First-principles data

Q: What does HSE06 give for a Zn atom occupying a Si lattice site in zinc-blende Si$_{0.5}$Ge$_{0.5}$ (an ordered alloy, charge -1, spin 1/2, about Cs symmetry, nucleus: Ge with 4 Si at 2.40 to 2.41 Å, 3.89 Å from the atom with the most spin) (remark: probably depends on the cell's size; the isotropic part lacks core polarization)?
A: The principal ⁷³Ge hyperfine value (smallest in size) is -1.65 MHz, the principal ⁷³Ge hyperfine value (middle in size) is -1.78 MHz and the principal ⁷³Ge hyperfine value (largest in size) is -7.71 MHz.

Task: estimate the HSE06 result for substitutional In complexed with substitutional S in Ge (at the measured lattice, charge 0, spin 1/2, about C3v symmetry, nucleus: Ge with 4 Ge at 2.45 Å, 6.1 Å from the atom with the most spin, mean of 6 alike) (remark: the cell is far too small for this state; sensitive to the k-mesh; the isotropic part lacks core polarization).
Answer: principal ⁷³Ge hyperfine value (smallest in size) -16.9 MHz, principal ⁷³Ge hyperfine value (middle in size) -17.2 MHz and principal ⁷³Ge hyperfine value (largest in size) -18.4 MHz

Task: estimate the HSE06 result for a Ga atom occupying a Ge lattice site in rutile GeO$_2$ (charge 0, spin 1/2, about Cs symmetry, nucleus: Ge with 6 O at 1.83 to 2.00 Å, 2.0 Å from the atom with the most spin) (remark: the isotropic part lacks core polarization).
Answer: principal ⁷³Ge hyperfine value (smallest in size) 5.64 MHz, principal ⁷³Ge hyperfine value (middle in size) 5.82 MHz and principal ⁷³Ge hyperfine value (largest in size) 6.27 MHz